* bare, unpassivated (-111) surface of the monoclinic polymorph of ZrO2, surface Zr atom (bonded to 6 O, and to O of the adsorbate; 1.3 Å below the adsorbate-free surface's top heavy atom; one of 3 alike) beside intact adsorbed Si(OEt)4, coverage 0.75 per nm²: PBEsol ΔSCF on r²SCAN+rVV10 geometries (remark: its lab check passed, but had no case like this; its calibration, in a metal, may not carry over; less sure for a transition metal in a compound) core-level Zr 3d5/2 binding energy (from the vacuum level of the adsorbate-free surface, calibrated to one measured line) 186.56 eV